RPBE predicts that the B interstitial in the (101) twin boundary of TiSi2 with the C54 structure (one solute per 0.80 nm² of boundary, lattice parameters ordered a < b < c) (remark: not checked against measurements) has a segregation energy from an interstitial site in bulk TiSi2 (negative if bound) (most stable site) of 0.18 eV. RPBE gives interstitial N at the coincidence interface of C54 TiSi2(001) with Ru(0001) (one solute atom per 0.79 nm², matched at 1:3 surface cells, rotated by 29.9°, Ru strained by 2% and 1.4%, with a the shortest axis and c the longest) (remark: not checked against measurements; an idealized interface, with no sites tried inside the Ru) a segregation energy from an interstitial site in bulk TiSi2 (negative if bound) (most stable site) of -0.28 eV. r2SCAN+rVV10 predicts that interstitial C at the coincidence interface of C54 TiSi2(001) with two sheets of graphene (one solute atom per 0.59 nm², matched at 1:4 surface cells, rotated by 0.1°, graphene strained by -2.8% and -3.4%, with a the shortest axis and c the longest) (remark: not checked against measurements; an idealized interface, with no sites tried inside the graphene) has a segregation energy from an interstitial site in bulk TiSi2 (negative if bound) (most stable site) of -1.57 eV. RPBE predicts that interstitial N at the coincidence interface of C54 TiSi2(001) with Ti-terminated TiN(111) (one solute atom per 1.38 nm², matched at 7:19 surface cells, rotated by 4.2°, TiN strained by -3.1% and -3.6%, with a the shortest axis and c the longest) (remark: not checked against measurements; an idealized interface, with no sites tried inside the TiN; the host has moments that may be an artifact; the interface was relaxed in a higher electronic state) has a segregation energy from an interstitial site in bulk TiSi2 (negative if bound) (most stable site) of -2.25 eV.